Q: What does HSE06 on r²SCAN geometries give for an In atom (bonded to 5 O; 3.68 Å from the defect) at an O vacancy (charge 0; the missing O was bonded to 1 Ga and 2 Zn; nearest metals Ga at 1.6 Å, Zn at 1.7 Å, Zn at 2.1 Å, Zn at 2.9 Å and Ga at 3.0 Å) in low-density a-InGaZnO4 (ρ = 5.24 g/cm³) (remark: such values missed their lab check, which had only other elements; a learned potential made the glass; includes a lasting rearrangement of the glass)?
A: The quadrupole coupling C_Q of ¹¹⁵In is 106 MHz.

Task: estimate the DFT (r2SCAN) result for an In atom (bonded to 6 O at 2.09 to 2.28 Å) in amorphous In-Ga-Zn oxide (In:Ga:Zn = 4:2:3) (defect-free, quenched sample 5) (remark: such values missed their lab check, which had only other elements; a learned potential made the glass).
Answer: quadrupole coupling C_Q of ¹¹⁵In 171 MHz and field-gradient asymmetry η 0.33

Task: estimate the LAK on r²SCAN geometries result for an In atom (bonded to 5 O; 2.77 Å from the defect) at interstitial H (charge -1; as a hydroxyl; nearest metals Zn at 2.3 Å, Ga at 2.4 Å, Ga at 2.4 Å, In at 2.8 Å and In at 3.2 Å) in amorphous multicomponent oxide with In, Ga and Zn cations in a mole ratio of 1:3:2 (remark: such values missed their lab check, which had only other elements; a learned potential made the glass; metals trap two of the electrons, and in HSE06 such forms are almost never as stable as charge +1; includes a lasting rearrangement of the glass).
Answer: quadrupole coupling C_Q of ¹¹⁵In 161 MHz

Q: What does LAK on r²SCAN geometries give for an In atom (bonded to 5 O; 3.84 Å from the defect) at an O vacancy holding one H (charge +1; as H on metal; the missing O was bonded to 2 In and 2 Zn; nearest metals Zn at 2.0 Å, In at 2.1 Å, In at 2.4 Å, Zn at 2.6 Å and Zn at 3.1 Å) in amorphous In-Ga-Zn oxide (In:Ga:Zn = 3:1:1) (remark: such values missed their lab check, which had only other elements; a learned potential made the glass)?
A: The quadrupole coupling C_Q of ¹¹⁵In is 255 MHz.

Q: What does LAK on r²SCAN geometries give for an In atom (bonded to 5 O; 3.42 Å from the defect) at an O vacancy (charge +2; the missing O was bonded to 3 In and 1 Ga; nearest metals Ga at 1.9 Å, In at 2.3 Å, In at 2.5 Å, In at 2.5 Å and In at 3.4 Å) in amorphous oxide of In and Ga in the atomic ratio 3:1 (remark: such values missed their lab check, which had only other elements; a learned potential made the glass; includes a lasting rearrangement of the glass)?
A: The quadrupole coupling C_Q of ¹¹⁵In is -190 MHz.

Q: What does DFT (r2SCAN) give for an In atom (bonded to 5 O; to 6 O without the defect; 2.45 Å from the defect) at an O vacancy (charge +2; the missing O was bonded to 3 In and 1 Zn; nearest metals In at 2.5 Å, In at 2.5 Å, In at 2.6 Å, Zn at 2.7 Å and In at 3.3 Å) in amorphous In-Ga-Zn oxide (In:Ga:Zn = 10:1:1) (remark: such values missed their lab check, which had only other elements; a learned potential made the glass)?
A: The quadrupole coupling C_Q of ¹¹⁵In is 280 MHz and the field-gradient asymmetry η is 0.27.

Task: estimate the DFT (r2SCAN) result for an In atom (bonded to 5 O and 1 H; to 5 O without the defect; 2.05 Å from the defect) at interstitial H (charge -1; as H on metal; nearest metals Zn at 1.7 Å, In at 2.1 Å, Zn at 2.3 Å, Ga at 2.6 Å and In at 3.2 Å) in amorphous multicomponent oxide with In, Ga and Zn cations in a mole ratio of 1:1:2 (remark: such values missed their lab check, which had only other elements; a learned potential made the glass; usually not the lowest form at this charge).
Answer: quadrupole coupling C_Q of ¹¹⁵In -235 MHz and field-gradient asymmetry η 0.88

Q: What does HSE06 on r²SCAN geometries give for an In atom (bonded to 5 O; 3.59 Å from the defect) at an O vacancy holding two H (charge 0; as two H on metals; the missing O was bonded to 4 In; nearest metals In at 2.0 Å, In at 2.1 Å, In at 2.9 Å, In at 3.2 Å and In at 3.6 Å) in glassy In2O3 (remark: such values missed their lab check, which had only other elements; a learned potential made the glass; the structure isn't a minimum in HSE06)?
A: The quadrupole coupling C_Q of ¹¹⁵In is 299 MHz.

Task: estimate the HSE06 on r²SCAN geometries result for an In atom (bonded to 6 O at 2.10 to 2.28 Å) in amorphous oxide of In and Ga in the atomic ratio 1:1 (undefected host, quenched structure no. 1) (remark: such values missed their lab check, which had only other elements; a learned potential made the glass).
Answer: quadrupole coupling C_Q of ¹¹⁵In 108 MHz

Q: What does DFT (r2SCAN) give for an In atom (bonded to 6 O; 2.25 Å from the defect) at an O vacancy holding one H (charge -1; as H on metal; the missing O was bonded to 1 In, 2 Ga and 1 Zn; nearest metals Ga at 1.8 Å, In at 2.0 Å, In at 2.2 Å, Zn at 2.5 Å and In at 3.2 Å) in amorphous multicomponent oxide with In, Ga and Zn cations in a mole ratio of 1:2:1 (remark: such values missed their lab check, which had only other elements; a learned potential made the glass; the structure isn't a minimum in HSE06; metals trap two of the electrons, and in HSE06 such forms are almost never as stable as charge +1)?
A: The quadrupole coupling C_Q of ¹¹⁵In is -132 MHz and the field-gradient asymmetry η is 0.53.

Q: What does HSE06 on r²SCAN geometries give for an In atom (bonded to 5 O; 3.48 Å from the defect) at an O vacancy holding one H (charge +1; as H on metal; the missing O was bonded to 2 In and 2 Ga; nearest metals Ga at 1.8 Å, Ga at 2.2 Å, In at 2.3 Å, In at 2.7 Å and Ga at 3.5 Å) in amorphous oxide of In and Ga in the atomic ratio 1:2 (remark: such values missed their lab check, which had only other elements; a learned potential made the glass; includes a lasting rearrangement of the glass)?
A: The quadrupole coupling C_Q of ¹¹⁵In is 405 MHz.

Q: What does HSE06 on r²SCAN geometries give for an In atom (with a share of the trapped electrons; neighbours O at 2.21, 2.22, 2.25 and 2.36 Å; nearest metal Zn at 2.72 Å; 1.84 Å from the defect) at an O vacancy holding one H (charge -1; as H on metal; the missing O was bonded to 3 In and 1 Zn; nearest metals Zn at 1.8 Å, In at 1.8 Å, In at 2.2 Å, Zn at 2.9 Å and In at 3.2 Å) in amorphous In-Zn oxide (In:Zn = 2:1) (remark: such values missed their lab check, which had only other elements; a learned potential made the glass; it may ionize in a larger cell; metals trap two of the electrons, and in HSE06 such forms are almost never as stable as charge +1)?
A: The quadrupole coupling C_Q of ¹¹⁵In is -340 MHz and the field-gradient asymmetry η is 0.83.

Q: What does DFT (r2SCAN) give for an In atom (bonded to 6 O; 3.88 Å from the defect) at an O vacancy (charge +2; the missing O was bonded to 2 In, 1 Ga and 1 Zn; nearest metals In at 2.1 Å, In at 2.3 Å, Ga at 2.4 Å, Zn at 2.9 Å and Ga at 3.3 Å) in amorphous In-Ga-Zn oxide (In:Ga:Zn = 3:1:2) (remark: such values missed their lab check, which had only other elements; a learned potential made the glass; includes a lasting rearrangement of the glass)?
A: The quadrupole coupling C_Q of ¹¹⁵In is 225 MHz and the field-gradient asymmetry η is 0.47.

Task: estimate the HSE06 on r²SCAN geometries result for an In atom (bonded to 6 O; 3.57 Å from the defect) at an O vacancy holding one H (charge +1; as H on metal; the missing O was bonded to 2 In and 1 Ga; nearest metals Ga at 1.9 Å, In at 2.0 Å, In at 2.1 Å, Ga at 3.4 Å and In at 3.6 Å) in amorphous oxide of In and Ga in the atomic ratio 2:1 (remark: such values missed their lab check, which had only other elements; a learned potential made the glass; the sign means little, as η is near 1).
Answer: quadrupole coupling C_Q of ¹¹⁵In -169 MHz

Task: estimate the LAK on r²SCAN geometries result for an In atom (bonded to 5 O; 2.73 Å from the defect) at interstitial H (charge -1; as a hydroxyl; nearest metals Ga at 2.4 Å, In at 2.6 Å, In at 2.7 Å, In at 2.8 Å and In at 3.2 Å) in amorphous multicomponent oxide with In, Ga and Zn cations in a mole ratio of 4:1:1 (remark: such values missed their lab check, which had only other elements; a learned potential made the glass; metals trap two of the electrons, and in HSE06 such forms are almost never as stable as charge +1; includes a lasting rearrangement of the glass).
Answer: quadrupole coupling C_Q of ¹¹⁵In 263 MHz

Task: estimate the DFT (r2SCAN) result for an In atom (bonded to 5 O; 2.71 Å from the defect) at an O vacancy (charge 0; the missing O was bonded to 1 In, 1 Ga and 1 Zn; nearest metals Zn at 1.5 Å, Ga at 1.7 Å, In at 2.7 Å, Zn at 3.2 Å and Zn at 3.4 Å) in amorphous multicomponent oxide with In, Ga and Zn cations in a mole ratio of 5:1:6 (remark: such values missed their lab check, which had only other elements; a learned potential made the glass; it may ionize in a larger cell).
Answer: quadrupole coupling C_Q of ¹¹⁵In 250 MHz and field-gradient asymmetry η 0.33